First-principles data

formula, space group, theory, remark, frequency of the lowest Γ-point optical mode (negative values denote imaginary frequencies) [1/cm]
La2FeGe4, "Amm2, no. 38", r2SCAN, doubtful, 77.57
La3FeGa3Ge2, "P-62m, no. 189", PET-OMat-S (machine-learned potential), -, 69.31
MgCdZn2Te4, R3m, PBEsol, -, 26.38
PtNi2Cu3, P-6m2, EAM (force field), -, 41.68
Mg2PtSn, "P4/mmm, no. 123", MACE-MPA-0 (machine-learned potential), -, 49.90
HfNb2B4, "Immm, no. 71", PBEsol, -, 176.2
Ca2CdAsSb, "Cmc21, no. 36", PBEsol, -, 52.53
Zn5SSe2Te2, Cm, PBEsol, -, 48.44
YS2, C2/m, PET-OMat-S (machine-learned potential), -, 83.93
RuRhTe4, "P21/c, no. 14", PBEsol, -, 64.07
In6P2As3Sb, P2/m, r2SCAN, -, 31.16
Ti2WB2, "P4/mbm, no. 127", PET-OMat-S (machine-learned potential), -, 145.4